## TaVRuAl in F-43m, (110) surface, 8.7 Å film
v2-sregTM results
calculated band gap: 0.00 eV

## RhCu4Ag4 in I4/mmm, tetragonal
r²SCAN results
density: 10.15 g/cm³
mean distance to the nearest neighbour: 2.609 Å
lattice constant a: 8.045 Å
lattice constant c: 3.988 Å
mean distance from Cu to its 12 nearest neighbours: 2.705 Å
mean distance from Ag to its 12 nearest neighbours: 2.742 Å

## CsTl2NbTe4 in I-42m, tetragonal, (001) surface, slab thickness = 18.0 Å
GGA-PBEsol results
ionization energy: 5.15 eV

## Ir2Al3 in P-3m1, trigonal, neutral Al monovacancy (6-fold site), 45-atom host supercell, Al-rich regime
r²SCAN results
defect formation energy: 3.25 eV

## NiPtCu12 in P-1, triclinic
MACE-MPA-0 (machine-learned potential) results
transverse speed of sound in a polycrystal: 2.286 km/s
elastic Debye temperature: 331.5 K

## RhCo2Pt in P4/mmm, tetragonal, neutral Pt monovacancy, periodic cell with 32 atoms
r²SCAN results
density of states within about 0.4 eV of the Fermi level: 0.833 states/eV per atom
spin polarisation near the Fermi level: -54.82 %
net spin moment of the cell: 43.71 μB
largest spin moment on one atom: 2.227 μB

## BaInSb in Pnma
PET-OMAD-S (machine-learned potential) results
bulk modulus: 32 GPa

## Ca2HfPt4Ga3 in P-4m2, neutral Pt vacancy (site 2 of 3), 30-atom cell
r²SCAN results
density of states within about 0.4 eV of the Fermi level: 0.500 states/eV per atom

## Pd7ZnAs2Te2 in I4/mmm
MS1 results
density of states within about 0.4 eV of the Fermi level: 0.408 states/eV per atom

## C49 zirconium disilicide, (100) surface, slab thickness = 5.5 Å
HSE12s results
work function: 4.47 eV
lab value: ZrSi2 (Cmcm): work function = 3.95 eV

## InGa2Al2Sb5 in Cm
optPBE-vdW results
hole mass (harmonic mean over directions): 0.073 m_e

## Cs2NaAuF6 in I4/mmm, tetragonal, S incorporated on the F sublattice (6-fold site), 1/18 substitution
HSE results
calculated widest gap near the Fermi level: 2.311 eV
calculated gap between filled and empty levels: 1.858 eV
net spin moment of the cell: 1 μB
largest spin moment on one atom: 0.518 μB

## SmTlS2 in R-3m, rhombohedral, (11-20) surface, slab thickness = 4.1 Å
r²SCAN results
remark: doubtful: it includes the strain energy of another functional's geometry
surface energy: 0.50 J/m2

## WMnFeAl in F-43m, cubic
GGA-PBEsol results
elastic constant C44: 152.7 GPa
Poisson's ratio (Hill average): 0.261
longitudinal speed of sound in a polycrystal: 6.521 km/s
transverse speed of sound in a polycrystal: 3.710 km/s
elastic Debye temperature: 533.5 K

## YFeGe in I4/mmm, tetragonal, Pb incorporated on the Ge sublattice, 1/10 substitution
r²SCAN results
remark: doubtful: it relaxed to a cell whose proportions differ from the given one's by over 8%
substitution energy: 1.36 eV

## Hf4Nb2TiC7 in Imm2, orthorhombic, neutral Hf monovacancy (site 1 of 4), supercell size: 28 atoms, reference: pure elements
r2SCAN+SOC results
remark: doubtful: it includes the strain energy of another functional's geometry
defect formation energy: 7.89 eV